## Ba2Na4Sn2SeS5Te2 (space group Cm)
vdW-DF results
calculated band gap: 2.0 eV

## Cu3Bi (space group I4/mmm)
DFT (LDA) results
remark: without LO-TO splitting
highest zone-center phonon frequency: 165 cm-1

## monoclinic Cs3F6Rh (space group C2/m), uniaxial strain ∥ [010]: +2%, transverse dimensions constant
DFT-PBEsol results
remark: doubtful
mean electron effective mass: 2.23 m_e

## cubic Au6PbSr2 (space group Fm-3m)
PET-MAD-S 1.6 (machine-learned potential) results
formation energy: -0.5 eV/atom

## R-Nb2O5 (space group C2/m), +1.5% biaxial strain in the (100) plane, other dimensions held
DFT-r2SCAN results
mean electron effective mass: 0.75 m_e
observed: unstrained Nb2O5 (phase not stated): electron mass = 3 m_e (density-of-states)

## Tl2SCl4Br2 (space group I4/mmm)
SCAN results
hole mass (harmonic mean over directions): 2.287 m_e

## Cr3Ge (space group Fm-3m)
PBEsol+DMFT results
largest lasting moment of a d shell in the paramagnet: 0.620 μB
largest instantaneous moment of a d shell: 2.110 μB
mass enhancement of the quasiparticles: 1.608

## trigonal PbS2Zn (space group P3m1)
DFT-PBEsol results
calculated band gap: 0.7 eV

## tetragonal Ag4Ca2GaZn3 (space group P-4m2)
MACE-MPA-0 (machine-learned potential) results
elastic constant C44: 17.46 GPa
Poisson's ratio (Hill average): 0.404

## tetragonal Cd4MgSr (space group P4/mmm)
DFT-PBEsol results
formation energy: -0.2 eV/atom

## RuAl2 (space group Fddd), +1% biaxial strain in the (001) plane
PET-OMAD-S (machine-learned potential) results
energy relative to the unstrained cell: 2.717 meV/atom
mean in-plane stress, positive in tension: 3.128 GPa

## monoclinic Al2Zn5 (space group C2/c)
DFT-r2SCAN results
density: 5.998 g/cm³
mean distance to the nearest neighbour: 2.674 Å
lattice constant a: 12.14 Å
lattice constant b: 4.690 Å
lattice constant c: 7.412 Å
β of the conventional cell: 91.74 °

## Cs4RbKBi2 (space group P-62m)
DFT-PBEsol results
formation energy: -0.4 eV/atom

## tetragonal BaBi2Ca4P2Sr (space group I4mm)
SevenNet-0 (machine-learned potential) results
volume: 38 Å³/atom

## monoclinic Ag2BiSe4Tl (space group C2/m)
PET-OMat-S (machine-learned potential) results
shear modulus (Hill average): 15.75 GPa
Young's modulus (Hill average): 43.13 GPa
Poisson's ratio (Hill average): 0.369
longitudinal speed of sound in a polycrystal: 3.083 km/s
transverse speed of sound in a polycrystal: 1.404 km/s
elastic Debye temperature: 162.1 K

## CaTiAs2O8 (space group C2/m)
MACE-MPA-0 (machine-learned potential) results
remark: without LO-TO splitting
highest zone-center phonon frequency: 892 cm-1